Computed values

* Sn3GeSi8 (Cm): PET-OMat-S (machine-learned potential) bulk modulus 54 GPa
* tetragonal In2PdNi5 (#139): r2SCAN bulk modulus 169 GPa